Calculated properties

Q: What does PBEsol on r2SCAN+rVV10 geometries give for perovskite SrHfO3 ((001) film at +2% biaxial strain, space group Pnma, pseudocubic axes a ≤ b) (remark: not checked against measurements)?
A: The average BEC of Sr along a is 2.54 e, the average Born effective charge of Sr along the b axis is 2.54 e, the Born effective charge along c averaged over all Sr ions is 2.44 e, the average BEC of Hf along a is 5.66 e, the average Born effective charge of Hf along the b axis is 5.66 e and the Born effective charge along c averaged over all Hf ions is 5.82 e.

Task: estimate the r2SCAN result for an arsenic-for-germanium substitution complexed with a vacant oxygen site (As<sub>Ge</sub>–Va<sub>O</sub>) in rutile germanium dioxide (P4<sub>2</sub>/mnm, #136) (minimum-energy configuration at every charge state) (remark: not checked against measurements).
Answer: ΔV<sub>rel</sub> (q = +1, E<sub>F</sub> = E<sub>V</sub>) 3.9 Å^3, relaxation volume ΔV<sub>rel</sub> of the +1 charge state, Fermi energy at the conduction band edge 12.2 Å^3, ∂E^f/∂ε<sub>biax</sub>, (001) plane, tensile ε > 0, q = +1, E<sub>F</sub> = VBM -112 meV/% and linear coefficient of E<sub>f</sub>(ε) for uniaxial stress in the [100] direction, ε > 0 in tension, charge state +1, ε<sub>F</sub> at the VBM -30 meV/%

Task: estimate the B2GP-PLYP-D3(BJ)//ωB97X-D3(BJ) result for the gas-phase dissociation GeEt3Cl → GeEt3 + Cl (remark: not checked against measurements).
Answer: BDE at 0 K 4.51 eV

Task: estimate the r2SCAN + spin-orbit coupling + Boltzmann transport with a constant mean free path result for Zn<sub>5</sub>La (P6/mmm, #191) (relaxed using the r2SCAN functional) (remark: the same calculation in r2SCAN missed its lab check).
Answer: low-field Hall coefficient R<sub>0</sub> for H ∥ a at T = 295 K 1.52 ×10⁻¹⁰ m³/C, ordinary Hall resistivity per unit field ρ<sub>H</sub>/B at 295 K for weak B along c (negative for electron-like conduction) 6.18 ×10⁻¹⁰ m³/C and ordinary R<sub>H</sub> at 295 K (low-field limit, directional average, negative if electron-like) 3.07 ×10⁻¹⁰ m³/C

Task: estimate the ωB97M-V//ωB97X-D3(BJ) result for the gas-phase DEA reaction C<sub>2</sub>F<sub>3</sub>Cl + e⁻ → CF<sub>2</sub>CCl + F⁻ (parent molecule: chlorotrifluoroethylene) (remark: not checked against measurements).
Answer: thermochemical threshold at 0 K 1.78 eV

Task: estimate the optB88-vdW//rev-vdW-DF2 result for atomic Al adsorbed on Al-terminated RuAl(100) (remark: the same calculation in rev-vdW-DF2 missed its lab check).
Answer: formation energy against Al(s) 0.68 eV

Q: What does r2SCAN+rVV10 with HSE06 band edges give for a tin-for-tellurium substitution (Sn<sub>Te</sub>) in 2H-molybdenum ditelluride (chemical potentials referenced to the elemental phases) (remark: not checked against measurements)?
A: The defect formation energy E^f for a mid-gap Fermi level is 2.05 eV and the favored charge state for the Fermi level at the gap center is 0.00 e.

Task: estimate the ωB97M-V//ωB97X-D3(BJ) result for the gas-phase dissociative electron attachment e⁻ + Mo(NtBu)(NH2)2 → Mo(NtBu)(NH2)⁻ + NH2 (remark: not checked against measurements; a ground state's spin is unsure).
Answer: thermochemical threshold at 0 K 2.60 eV

Task: estimate the B2GP-PLYP-D3(BJ)//ωB97X-D3(BJ) result for SbFCl⁺ formation from gas-phase SbFCl<sub>2</sub> (e⁻ + SbFCl<sub>2</sub> → SbFCl⁺ + Cl + 2e⁻) (remark: not checked against measurements).
Answer: thermochemical threshold at 0 K 11.87 eV

Q: What does DD-r2SCAN give for molybdenum at an interstitial site (Mo<sub>i</sub>) in m-hafnium oxide (spin-polarized, total moment 2 μB at charge state +2 and 1 μB at charge state +1, not the lowest-energy structure but a metastable one at charge state +1) (remark: the host also self-traps holes; such values missed their lab check)?
A: The emission linewidth at 0 K for hole capture by the +1 charge state is 0.50 eV.

Q: What does r2SCAN ΔSCF on r2SCAN+rVV10 geometries give for a C atom (bonded to 3 H and C) of intact adsorbed EtOH on clean, distorted cubic TaN(100) surface (at a coverage of 0.65/nm²) (remark: its lab check passed, but had no case like this; the thin slab distorts; the surface is metastable, as it has a lower form; the slab is probably too thin, so it may be 0.4 eV off; the hole is probably overscreened in this small cell)?
A: The C 1s core-level binding energy (CLBE, Fermi-level reference, aligned to one measured peak) is 286.49 eV.

Q: What does HISS give for an N-Al2Ga dangling bond near the polar Al<sub>0.25</sub>Ga<sub>0.75</sub>N/SiO<sub>2</sub> interfaces (within the Al<sub>0.25</sub>Ga<sub>0.75</sub>N layer, 1.0 Å from interface 2, where its N-polar (000-1) surface meets SiO<sub>2</sub>, E<sub>F</sub> at the Al<sub>0.25</sub>Ga<sub>0.75</sub>N VB edge, molecular H<sub>2</sub> reference state) (remark: one site in one model; not checked against measurements)?
A: The formation energy relative to the H-passivated site (q = 0) is 2.60 eV and the formation energy relative to the H-passivated site (q = -1) is 4.83 eV.

Q: What does ωB97M-V/SMD//B3LYP-D4 with no outer waters give for [Ni(C<sub>3</sub>H<sub>3</sub>O<sub>4</sub>)(H<sub>2</sub>O)<sub>4</sub>]⁺ in aqueous solution (octahedral, triplet, ligand bound by 2 carboxyl O, protonated at carboxyl O; ligand, in any protonation state: malonate)?
A: The Ni partial atomic charge (IAO) is 1.40 e, the intrinsic atomic orbital charge on the malonate ligand is -0.77 e, the ⟨q<sub>IAO</sub>⟩ of the H₂O ligands is 0.09 e, the intrinsic atomic orbital (IAO) charge of the most positive hydrogen is 0.439 e and the integrated spin density on Ni is 1.78.

Task: estimate the PBEsol result for the band of the antisymmetric C-H stretch of CH3 bonded to N (the higher in wavenumber of 2 such; 2 modes per cell) at the reacting site after the step N-H* + Hf(NEtMe)4 → N-Hf(NEtMe)3* + HNEtMe on α-cristobalite SiO2(101) with 4.9 NH2 per nm² (1.6 nm² cell) (remark: not checked against measurements; one of several forms of this termination; the product may have lower forms).
Answer: integrated IR absorption intensity per cell, polarised along the surface normal 2.2 km/mol

Task: estimate the scalar-relativistic LDA result for the H + Ag system (two neutral atoms in free space) (lowest-energy state found, with respect to the isolated atoms) (remark: not checked against measurements).
Answer: two-body interaction energy at 0.25 Å separation 615.2 eV, two-body interaction energy at 0.3 Å separation 419.5 eV, two-body interaction energy at 0.35 Å separation 292.0 eV, two-body interaction energy at 0.4 Å separation 205.6 eV, two-body interaction energy at 0.45 Å separation 146.3 eV and two-body interaction energy at 0.5 Å separation 105.2 eV

Task: estimate the ωB97M-V//ωB97X-D3(BJ) result for gaseous Hf(iPr)Cl3 (name: trichloro(isopropyl)hafnium).
Answer: C 2p character of the orbital vacated on vertical ionization 57 %, H 1s character of the orbital vacated on vertical ionization 16 %, Hf 5d character of the orbital vacated on vertical ionization 16 % and RMS radius of the vertically ionized orbital 1.7 Å

Task: estimate the rev-vdW-DF2 result for the reaction AlF3* → AlF2* + F* on Al-terminated Al3Ti(110) (remark: this method missed its lab check).
Answer: barrier height from the adsorbed reactant to the transition state 0.67 eV and E<sub>TS</sub> − E(gas-phase reactant) -1.47 eV

Task: estimate the HSE06 on r2SCAN+rVV10 geometries result for planar-constrained hexagonal h-AlN with 8.33% of the cations replaced by Mg and 8.33% by Si (zero external stress, random alloy modelled by one Al<sub>40</sub>Mg<sub>4</sub>Si<sub>4</sub>N<sub>48</sub> SQS) (remark: not checked against measurements).
Answer: energy relative to the wurtzite phase 209.7 meV per formula unit

Q: What does HISS + one-dimensional multiphonon theory with HSE06 coupling give for a vacancy of Ga next to a vacancy of N in wurtzite GaN (P63mc) (net spin 1 μB at charge -1 and 0 μB at charge -2) (remark: from an extrapolated curve; other routes probably dominate; such values missed their lab check badly, and real capture can be far faster)?
A: The hole capture cross section by direct multiphonon emission at room temperature for the defect in charge state -2 is 4.9e-21 cm².

Q: What does r2SCAN on HSE06 geometries give for hydrogen at an interstitial site (H<sub>i</sub>) in monoclinic zirconia (charge 0, spin 1/2, about C1 symmetry, nucleus: Zr with 7 O at 2.05 to 2.29 Å, 3.32 Å from the atom with the most spin) (remark: hardly checked against measurements for such a metal; this charge is never the stable one; much of the isotropic part may be the PAW potential's error; the isotropic part is numerically unsure by about 3 MHz; the orbital term is left out, and may be large; the isotropic part lacks core polarization; in a test radical the isotropic part was over 25% off the all-electron value)?
A: The isotropic hyperfine parameter a for zirconium-91 is 9.94 MHz.

Task: estimate the r2SCAN result for an In atom (bonded to 6 O; 3.98 Å from the defect) at an O vacancy holding one H (charge -1; as H on metal; the missing O was bonded to 3 In and 1 Ga; nearest metals Ga at 1.5 Å, Zn at 1.9 Å, Ga at 2.2 Å, Zn at 3.2 Å and Ga at 3.3 Å) in amorphous InGaZnO4 (remark: such values missed their lab check, which had only other elements; a learned potential made the glass; metals trap two of the electrons, and in HSE06 such forms are almost never as stable as charge +1; the sign means little, as η is near 1).
Answer: indium-115 quadrupolar coupling C_Q 144 MHz and electric field gradient asymmetry parameter 0.94

Task: estimate the RPBE//rev-vdW-DF2 result for the reaction AlH3(N(CH3)3)(g) → AlN(s) + 3 CH4(g) (remark: this method missed its lab check, putting depositions too far uphill).
Answer: electronic energy change of the reaction, ΔE -4.98 eV, reaction Gibbs energy at 200 °C with all gaseous species at partial pressures of 1 bar -6.09 eV, reaction Gibbs energy at 300 °C with all gaseous species at partial pressures of 1 bar -6.32 eV and reaction Gibbs energy at 400 °C with all gaseous species at partial pressures of 1 bar -6.55 eV

Task: estimate the rev-vdW-DF2//r2SCAN+rVV10 result for the reaction MoCl4* → MoCl3* + Cl* (further dissociation; following MoCl5 → MoCl4* + Cl*; the grafted Mo is bonded to one Ru of the surface) on uncovered Ru(0001) surface (surface cell area 1.01 nm²) (remark: not checked against measurements).
Answer: energy of reaction to the product, lowest-energy site found 0.11 eV

Task: estimate the ωB97M-V//ωB97X-D3(BJ) result for the gas-phase dissociation C2F6⁻ (much stretched) → C2F5 + F⁻ (parent molecule: hexafluoroethane) (remark: not checked against measurements; the ion is at best metastable).
Answer: ΔE of dissociation at 0 K 1.09 eV

Q: What does r2SCAN+rVV10 give for a free-standing β-Ga<sub>2</sub>O<sub>3</sub> (-201) slab (C2/m phase) with 6 cation layers (indexed with a = 12.2 Å, b = 3.0 Å, c = 5.8 Å, (2×1) slab, each surface with 2 adsorbed NH<sub>3</sub> per 45 Å²) (remark: not checked against measurements)?
A: The interlayer relaxation between cation layers 1 and 2 relative to the bulk (numbered from the surface, averaged over both faces) is -3.7 %, the interlayer relaxation between cation layers 2 and 3 relative to the bulk (numbered from the surface, averaged over both faces) is 1.2 % and the interlayer relaxation between cation layers 3 and 4 relative to the bulk (numbered from the surface, averaged over both faces) is -0.2 %.

Task: estimate the r2SCAN+rVV10 on r2SCAN geometries result for an extra Al atom in hydrogenated amorphous silicon carbonitride (SiCN:H) with 21% H (charge +2, Fermi level at mid-gap, mean over cells' lowest sites) (remark: not checked against measurements; the glass is a bond-switching model; the guest binds to a flaw of the glass in some cells; charge or spin leaves the guest in some cells; the glass settled further in some cells).
Answer: solution energy relative to bulk Al -0.14 eV and E<sub>sol</sub> vs. isolated Al atom -3.88 eV

Task: estimate the ωB97X-D3(BJ) result for gaseous RhBr(CO)2⁻ (doublet, anion of: bromodicarbonylrhodium).
Answer: Hirshfeld partial charge on rhodium 0.02 e, Hirshfeld partial charge on bromine -0.52 e, net Hirshfeld charge of each carbonyl (CO) ligand -0.25 e, spin population (Hirshfeld) of the rhodium atom 0.62, spin population (Hirshfeld) of the bromine atom 0.08 and Hirshfeld spin population on each CO ligand 0.14

Q: What does ωB97M-V//ωB97X-D3(BJ) give for the unimolecular decomposition of the free BCl<sub>2</sub>I cation to Cl + BClI⁺ (remark: not checked against measurements)?
A: The ΔE of dissociation at 0 K is 2.34 eV.

Q: What does PBEsol in Quantum ESPRESSO on r2SCAN+rVV10 geometries give for the Al(111)/wz-Al<sub>0.67</sub>Sc<sub>0.33</sub>N(0001)/Al(111) heterostructure under short-circuit conditions (single-domain film of 8 cation layers, minority cations ordered in zigzag chains, sharp interfaces, fcc Al electrodes strained to the film lattice) (remark: the same calculation in HSE06 missed its lab check; an electrode reconstructed)?
A: The conduction-band offset from the electrode Fermi level (P away from the interface) is 0.75 eV, the electron Schottky barrier height with polarization pointing toward the interface is 0.88 eV, the φ<sub>Bp</sub> at the interface where P points from the electrode into the film is 2.12 eV and the φ<sub>Bp</sub> at the interface where P points from the film into the electrode is 1.99 eV.

Q: What does scalar-relativistic r2SCAN give for an isolated pair of neutral Ir and Hg atoms (lowest electronic state found, positive if the Hg end is positive)?
A: The dipole moment at a separation of 1.6 Å is 0.77 D, the dipole moment at a separation of 1.8 Å is 0.75 D, the dipole moment at a separation of 2 Å is 1.41 D, the dipole moment at a separation of 2.2 Å is 0.20 D, the dipole moment at a separation of 2.4 Å is 0.40 D and the dipole moment at a separation of 2.6 Å is 0.59 D.

Q: What does r2SCAN ΔSCF give for a Ga atom (neighbours O at 1.79, 1.83, 1.85 and 1.89 Å; nearest metal Zn at 3.06 Å) in amorphous In-Ga-Zn oxide (In:Ga:Zn = 2:1:1) (defect-free, quenched sample 5) (remark: not checked against measurements; a learned potential made the glass)?
A: The Ga 2p core-level shift (CLS) from the mean Ga binding energy in the pristine film is -0.25 eV.

Q: What does HSE06 on r2SCAN geometries give for Bi-doped Ge (Fd-3m, 8.1×10²⁰ cm⁻³, 1.85 at.% substitutional Bi) (non-SOC calculation, ordered array of neutral impurities, host at its undoped r2SCAN lattice constants, conduction band edge defined at L) (remark: this method missed its lab check; the band edge that is followed isn't the host's outermost in this method)?
A: The calculated energy gap change of the dopant-free host with an equal number of excess electrons in a homogeneous neutralizing background is -0.035 eV.